Computed values

## Ag₂CoIn₂Pd [P3m1, No. 156]
PET-OMat-S (machine-learned potential) results
formation energy: 0.0 eV per atom

## MoCr2Ge [Ama2]
MS2 results
remark: doubtful: it includes the strain energy of another functional's geometry
formation energy: 0.0 eV per atom

## SSeTl [P2₁/c, No. 14]
PBEsol results
formation energy: 0.0 eV per atom

## C₃HfNb₃Si [R3m, No. 160]
r²SCAN results
formation energy: -0.7 eV per atom

## F₆IrZn [R3̄, No. 148]
LDA results
formation energy: -2.2 eV per atom

## Hg₄S₂SeSn₄Te₅ [P2/m, No. 10]
r²SCAN results
formation energy: -0.2 eV per atom

## BaBiCsHg [F4̄3m, No. 216]
RPA@r2SCAN results
formation energy: -0.7 eV per atom

## AlGaHgSe₃Te [P1, No. 1]
PBEsol results
formation energy: -0.5 eV per atom

## HfTi3MoSe10 [P3m1]
MS-B86bl results
remark: doubtful: it includes the strain energy of another functional's geometry
formation energy: -0.9 eV per atom

## Mo₂PtW [Amm2, No. 38]
HSE06 results
remark: doubtful: it includes the strain energy of another functional's geometry
formation energy: 0.0 eV per atom

## AgAlIn₄Se₈ [P4̄2m, No. 111]
MACE-MPA-0+D3(BJ) (machine-learned potential) results
formation energy: -0.5 eV per atom

## Lu₂NbO₇Sc [Cmcm, No. 63]
r²SCAN results
formation energy: -3.5 eV per atom

## F₇PbSb [P1̄, No. 2]
LDA results
remark: doubtful: it includes the strain energy of another functional's geometry
formation energy: -2.3 eV per atom

## Fe₂Ni₂Pd₂Pt [C2/m, No. 12]
TM results
remark: doubtful: it includes the strain energy of another functional's geometry
formation energy: -0.1 eV per atom

## ordered Mg₀.₁₂₅Cd₀.₈₇₅Te [I4̄2m, No. 121]
PBEsol results
formation energy: -0.4 eV per atom

## Cl₃Pu [P6₃/mmc, No. 194]
SevenNet-l3i5 (machine-learned potential) results
formation energy: -1.8 eV per atom
experiment: Cl3Pu (P63/m): formation enthalpy = -949.4 kJ/mol (298 K)